Computed values

## Al1 Ga1 Sb2 in R3m
r²SCAN results
frequency of the most intense infrared-active mode: 316 cm-1
maximum IR mode intensity: 281 km/mol per formula unit
total integrated infrared absorption intensity per unit volume: 5.43 km/mol per Å³
ratio of strongest-line to total infrared intensity (I_max/I_tot): 44 %
highest zone-centre vibrational wavenumber excluding the longitudinal-optical (LO) shift: 320 cm-1